Crystal  Symmetry  Theory  Theoretical density [g/cm³]  Decomposition energy ΔE_d (compound minus competing phases) [meV per atom]  E_coh per atom [eV per atom]
potassium barium aluminum fluoride (KBaAlF₆)  P3m1  r2SCAN meta-GGA  4.32  -12  5.18